First-principles data

| compound | symmetry | functional | result |
|---|---|---|---|
| Y3GaO6 | #36 | r2SCAN with independent particles and HSE06's gap | Vd 46.4; polarization anisotropy of the absorption onset 0.19 eV; independent-particle electronic dielectric constant 3.63; theoretical maximum solar cell efficiency for a film 500 nm thick 0.0 %; optical absorption coefficient α at 589 nm 0.00 per μm |
| Ga3O3N | #166 | r2SCAN+rVV10 with independent particles and HSE06's gap | Vd 37.6; polarization anisotropy of the absorption onset 0.24 eV; independent-particle electronic dielectric constant 4.05; theoretical maximum solar cell efficiency for a film 500 nm thick 0.0 %; optical absorption coefficient α at 589 nm 0.00 per μm |
| CsRe3O6F10 | P-1 | r2SCAN with independent particles and HSE06's gap | Vd 32.1; polarization anisotropy of the absorption onset 0.28 eV; independent-particle electronic dielectric constant 2.93; theoretical maximum solar cell efficiency for a film 500 nm thick 0.0 %; optical absorption coefficient α at 589 nm 0.00 per μm |
| Nd2CdO2Se2 | #137 | r2SCAN with independent particles and HSE06's gap | Vd 13.5; polarization anisotropy of the absorption onset 0.39 eV; independent-particle electronic dielectric constant 5.78; theoretical maximum solar cell efficiency for a film 500 nm thick 3.7 %; optical absorption coefficient α at 589 nm 0.00 per μm |
| MnZrO3 | R3c | r2SCAN with independent particles and HSE06's gap | Vd 31.2; polarization anisotropy of the absorption onset 0.00 eV; independent-particle electronic dielectric constant 4.23; theoretical maximum solar cell efficiency for a film 30 nm thick 0.0 %; optical absorption coefficient α at 589 nm 0.00 per μm |
| BaGa2GeSe6 | #1 | r2SCAN with independent particles and HSE06's gap | Vd 8.93; polarization anisotropy of the absorption onset 0.20 eV; independent-particle electronic dielectric constant 6.39; theoretical maximum solar cell efficiency for a film 500 nm thick 5.1 %; optical absorption coefficient α at 589 nm 0.00 per μm |
| Cs2NaMoBr6 | #225 | r2SCAN+U+rVV10 with independent particles and r2SCAN+U+rVV10's gap | Vd 18.6; independent-particle electronic dielectric constant 3.61 |
| Ca2Sn3O8 | #12 | r2SCAN with independent particles and HSE06's gap | Vd 41.7; polarization anisotropy of the absorption onset 0.23 eV; independent-particle electronic dielectric constant 3.30; theoretical maximum solar cell efficiency for a film 500 nm thick 0.0 %; optical absorption coefficient α at 589 nm 0.00 per μm |
| ScAl2CON | #156 | r2SCAN with independent particles and HSE06's gap | Vd 23.1; polarization anisotropy of the absorption onset 0.11 eV; independent-particle electronic dielectric constant 5.39; theoretical maximum solar cell efficiency for a film 500 nm thick 0.1 %; optical absorption coefficient α at 589 nm 0.00 per μm |
| Sr6Y2Al4O15 | #5 | r2SCAN with independent particles and HSE06's gap | Vd 49.1 |
| Pb2(BO3)Br | #150 | r2SCAN with independent particles and HSE06's gap | Vd 21.1; polarization anisotropy of the absorption onset 0.37 eV; independent-particle electronic dielectric constant 3.95; theoretical maximum solar cell efficiency for a film 500 nm thick 0.0 %; optical absorption coefficient α at 589 nm 0.00 per μm |
| Ba2Sc2O5 | #55 | r2SCAN with independent particles and HSE06's gap | Vd 35.1; polarization anisotropy of the absorption onset 0.39 eV; independent-particle electronic dielectric constant 3.88; theoretical maximum solar cell efficiency for a film 500 nm thick 0.0 %; optical absorption coefficient α at 589 nm 0.00 per μm |
| Ca3ZnO4 | P4/mmm | r2SCAN+rVV10 with independent particles and HSE06's gap | Vd 32.8 |
| orthorhombic Bi4Ti3O12 | #41 | r2SCAN with independent particles and HSE06's gap | Vd 22.2; polarization anisotropy of the absorption onset 0.14 eV; independent-particle electronic dielectric constant 5.67; theoretical maximum solar cell efficiency for a film 500 nm thick 0.0 %; optical absorption coefficient α at 589 nm 0.00 per μm |
| YAlGeO5 | #55 | r2SCAN with independent particles and HSE06's gap | Vd 60.9; polarization anisotropy of the absorption onset 0.23 eV; independent-particle electronic dielectric constant 3.41 |
| PbTi(BO3)2 | #148 | r2SCAN with independent particles and HSE06's gap | Vd 22.4; polarization anisotropy of the absorption onset 0.03 eV; independent-particle electronic dielectric constant 4.26; theoretical maximum solar cell efficiency for a film 500 nm thick 0.0 %; optical absorption coefficient α at 589 nm 0.00 per μm |
| Bi2Ge3O9 | #176 | r2SCAN with independent particles and HSE06's gap | Vd 33.3; polarization anisotropy of the absorption onset 0.11 eV; independent-particle electronic dielectric constant 3.50; theoretical maximum solar cell efficiency for a film 500 nm thick 0.0 %; optical absorption coefficient α at 589 nm 0.00 per μm |
| Gd2W2O9 | #14 | r2SCAN+U with independent particles and r2SCAN+U's gap | Vd 18.4; polarization anisotropy of the absorption onset 0.25 eV; independent-particle electronic dielectric constant 5.19; optical absorption coefficient α at 589 nm 0.00 per μm; theoretical maximum solar cell efficiency for a film 30 nm thick 0.103 % |
| BaSeO4 | #62 | r2SCAN with independent particles and HSE06's gap | Vd 61.4; polarization anisotropy of the absorption onset 0.23 eV; independent-particle electronic dielectric constant 3.01; theoretical maximum solar cell efficiency for a film 500 nm thick 0.0 %; optical absorption coefficient α at 589 nm 0.00 per μm |
| SrGe(BO3)2 | #148 | r2SCAN with independent particles and HSE06's gap | Vd 68.0; polarization anisotropy of the absorption onset 0.22 eV; independent-particle electronic dielectric constant 2.92; theoretical maximum solar cell efficiency for a film 500 nm thick 0.0 %; optical absorption coefficient α at 589 nm 0.00 per μm |